Cu1 Lu1 O1 S1 (Cmme, No. 67)
functional: r²SCAN
calculated density: 7.686 g/cm^3
average distance from each atom to its closest neighbor: 2.184 Å
lattice parameter a: 5.320 Å
lattice parameter b: 5.327 Å
cell length c: 8.740 Å
avg. NN distance at the Cu site (2 neighbors): 2.186 Å

Ca1 Ir2 Ti2 (I4/mmm, No. 139), at 2.5 GPa
functional: HSE06
lowest ω_opt(Γ) (< 0 if imaginary): 113.1 cm-1